Computed values

According to r²SCAN+rVV10//rev-vdW-DF2, the surface step IrCl(CO)$_{3}$* + Si* → Ir(CO)$_{3}$* + SiCl* on the (111) face of iridium (remark: this method puts whole depositions too far uphill) has a reaction energy relative to isolated adsorbed species, without coadsorbate interactions of -0.66 eV.
At the B2GP-PLYP-D3(BJ)//ωB97X-D3(BJ) level, gaseous AlCl2(NH2) (name: amidodichloroaluminium) shows a vertical IE of 10.47 eV.
According to HSE06, Cd on a lattice site in diamond cubic elemental silicon (Fd$\bar{3}$m) (most favourable atomic arrangement for each defect charge) has a ΔV$_{rel}$ (q = -2, E$_{F}$ = E$_{V}$) of 9.8 Å^3, a relaxation volume ΔV$_{rel}$ of the -2 charge state, Fermi energy at the conduction band edge of 15.5 Å^3, a strain derivative of the defect formation energy, dE_f/dε, for biaxial tension in the (001) plane, q = -2, E$_{F}$ at the VBM of -76 meV/% and a ∂E$_{form}$/∂ε for [110] uniaxial loading with free lateral relaxation, tensile strain positive, charge -2, Fermi energy at the VBM of -35 meV/%.
At the r²SCAN with spin–orbit coupling + Boltzmann transport with a constant mean free path level, ZrNiAl-type YPdAl (r2SCAN-optimized geometry) (remark: the same calculation in r2SCAN missed its lab check; may not be converged; so anisotropic that a polycrystal's value can lie far from the mean) shows a 1/(e·abs(mean R$_{H}$)) at 295 K of 9.80 ×10²² cm⁻³ and a μ$_{Hall}$/ℓ (T = 295 K, MFP ℓ in nm) of 0.479 cm²/(V s).